Calculations on a neutral C interstitial in TaMo7 (space group P4/mmm) (32-atom cell, Ta-rich) with BEEF-vdW (remark: doubtful: it includes the strain energy of another functional's geometry) yield a formation energy of 1.4 eV.
Calculations on the (100) surface of SrScSn (space group P4/nmm) (11.9 Å film) with MS1 yield a computed band gap of 0.0 eV.
With PBEsol, we obtain for the Bi$_{2}$OSF$_{2}$ (110) surface (space group Pmc2$_{1}$, no. 26) (6.9 Å film) an electron affinity of 4.0 eV.
With BEEF-vdW, we obtain for a neutral Br vacancy (VBr) in RbBrCl$_{2}$ (space group P6$_{3}$/mmc, no. 194) (32-atom cell) a computed widest gap near the Fermi level of 2.532 eV and a computed gap between filled and empty levels of 0.000 eV.
With PBEsol, we obtain for SnCdGe$_{2}$O$_{6}$ (space group C2/c, no. 15) an electron effective mass of 0.92 m_e.
With HSE06, we obtain for neutral Si on the Au site (SiAu) in CuAuSi$_{2}$ (space group P2/m, no. 10) (32-atom cell, from the pure elements) (remark: doubtful: it includes the strain energy of another functional's geometry) a formation energy of 1.9 eV.
With TASK, we obtain for Ni at the Cu position (NiCu) in beta-CuCNS (space group P6$_{3}$mc, no. 186) (1 in 8) a net spin moment of the cell of 1 μB and a largest spin moment on one atom of 0.760 μB.
Calculations on the GaNiFeMn (110) surface (space group F$\bar{4}$3m, no. 216) (6.0 Å film) with HISS (remark: doubtful) yield a work function of 4.9 eV.